Calculations on C11H11NO3 in P-1 with r²SCAN+rVV10 yield a C24 of -3.8 GPa, a C25 of -0.7 GPa, a C26 of 4.0 GPa, a C34 of -6.1 GPa, a C35 of 1.8 GPa and a C36 of -3.0 GPa. Calculations on Sc2ZrNi3 in Cmmm with DFT-r2SCAN yield a C44 of 44.9 GPa, a C55 of 47.5 GPa and a C66 of 47.8 GPa.